Computed values

compound; symmetry; case; theory; Bader charge of O (ground state) [e]; change in the Bader charge of O (from the perfect crystal) [e]
quartz (SiO2); No. 154; Ge(Si) center, charge 0, atom: O with 1 Si at 1.62 Å and 1 Ge at 1.73 Å, 1.7 Å from the defect; r²SCAN; -1.46; 0.17